DFT-r2SCAN run on Fe2CoB2 in Cmmm, (111) surface finished: specific surface energy = 2.25 J/m²